Simulation summary

According to B3LYP-D4/C-PCM, the transition state in the aqueous cleavage of the Al-O bond of [C2H8AlO8]⁺ (SMILES O=C1[O][Al+:1](<-[OH2])(<-[OH2])(<-[OH2])(<-[OH2:2])[O]C1=O, between its mapped atoms) by water (3 further explicit waters, in pure water, water exchange; at this point: Al-O breaks) has a Al-O distance (bond to the leaving group) of 3.113 Å and a magnitude of the imaginary frequency of 94 cm-1.
According to B3LYP-D4/C-PCM, the second transition state in the aqueous cleavage of the Al-O bond of Al(OH)2(H2O)-OAl(OH)2(H2O) (a cluster model of Al2O3) by acetic acid (3 further explicit waters, etchant at 1 mol/L, a path on which the metal first binds the new group; at this point: Al-O breaks) has a Al-O distance (bond to the leaving group) of 2.621 Å and a magnitude of the imaginary frequency of 122 cm-1.
At the ωB97X-D3(BJ) level, the gas-phase protolysis Al(CH3CH(CH3)O)(CH3)2 + N2H4 → Al(NH2NH)(CH3)2 + CH3CH(CH3)OH shows a Al-O distance (reacting bond in the first reactant) of 1.70 Å, a Al-O Mayer bond order (reacting bond in the first reactant) of 1.14, a Hirshfeld charge on the Al in the first reactant of 0.61 e, a H-N distance (reacting bond in the second reactant) of 1.02 Å and a H-N Mayer bond order (reacting bond in the second reactant) of 0.99.
At the ωB97X-D3(BJ) level, the gas-phase reaction Al(CH3CH(CH3)O)(CH3)2 + Si(OH)(OSiH3)3 → Al(OSi(OSiH3)3)(CH3)2 + CH3CH(CH3)OH (second reactant: a molecular model of a lone silanol; surface modeled: silica) (remark: the new group bends back onto the metal, which a surface may not allow) shows a Al-O distance (new bond in the first product) of 1.73 Å, a Al-O Mayer bond order (new bond in the first product) of 1.01 and a Hirshfeld charge on the Al in the first product of 0.56 e.
At the ωB97X-D3(BJ) level, the reactant complex of the gas-phase ligand exchange Al(CH3CH(CH3)O)(CH3)2 + SiH3N(CH3)2 → Al(N(CH3)2)(CH3)2 + SiH3OCH(CH3)2 (singlet) shows a Al-O distance (bond that the reaction breaks) of 1.80 Å, a Al-O Mayer bond order (bond that the reaction breaks) of 0.70, a Si-N distance (bond that the reaction breaks) of 1.86 Å, a Si-N Mayer bond order (bond that the reaction breaks) of 0.78, a Al-N distance (bond that the reaction forms) of 1.98 Å and a Al-N Mayer bond order (bond that the reaction forms) of 0.57.